DFT results

At the HSE06 level, Ba3Nb2O5S2 in I4/mmm shows a theoretical band-gap energy of 0.00 eV.